Simulation summary

According to r2SCAN meta-GGA, Se substituting for As in InAlAsSb in R3m (1 in 7) (remark: doubtful: it includes the strain energy of another functional's geometry) has a substitution energy E_sub of 0.4 eV.

According to GGA-PBE, ordered Sn0.5Si0.375Ge0.125O2 in Imm2 has a directional harmonic mean hole mass ⟨1/m_h*⟩⁻¹ of 1.561 m₀ and a frequency of the highest optical mode at Γ in the computed cell of 823.7 cm^-1.